DFT-r2SCAN predicts that an O atom (bonded to 2 Ga and 1 Zn at 1.84 to 1.98 Å) in amorphous Ga-Zn oxide (Ga:Zn = 1:1) (defect-free, quenched sample 6) (remark: such values missed their lab check; a learned potential made the glass) has a quadrupole coupling C_Q of ¹⁷O of 5.16 MHz and a field-gradient asymmetry η of 0.42.
PBEsol on HSE06 geometries predicts that the Y-Zn pair (Y<sub>Al</sub>–Zn<sub>Al</sub>) in α-Al<sub>2</sub>O<sub>3</sub> [R-3c] (charge +1, spin 1, about C1 symmetry, nucleus: O with 2 Al at 1.89 to 1.91 Å, 1 Zn at 2.05 Å and 1 Y at 2.12 Å, 2.61 Å from the atom with the most spin) has an isotropic ¹⁷O hyperfine coupling a of -24.9 MHz, an axial ¹⁷O hyperfine coupling b (A∥ = a + 2b) of -17.2 MHz and a net spin on the atom (in its Voronoi cell) of 0.263 electrons.
HISS gives N on O's site in amorphous In-Zn oxide (In:Zn = 5:1) (at an O site originally bonded to In at 2.05 Å, In at 2.09 Å, In at 2.09 Å, Fermi level at the conduction band minimum, against ½N2 and ½O2) (remark: a learned potential made the glass; not checked against measurements, and a related check on crystals missed; a single hole may be bound too weakly; one site in one model; may include the glass's own relaxation) a formation energy (charge 0) of 4.66 eV.
r2SCAN ΔSCF on HSE06 geometries gives an Al atom (bonded to 4 N at 1.88 to 1.91 Å; 4.5 Å from the defect's centre; 5.8 Å into the Al0.25Ga0.75N from the interface at the metal face (0001) of Al0.25Ga0.75N) at interstitial H (charge +1; 3.9 Å into the Al0.25Ga0.75N from the interface at the metal face (0001) of Al0.25Ga0.75N) in a stack of Si<sub>3</sub>N<sub>4</sub>/Al<sub>0.25</sub>Ga<sub>0.75</sub>N (polar faces) (remark: atoms' shifts narrowly missed their lab check; one small model of the interface; the frozen core made Al's shifts 12% off in test molecules) a core-level Al 2p binding-energy shift (relative to the mean line inside the Al0.25Ga0.75N without the defect) of 0.25 eV.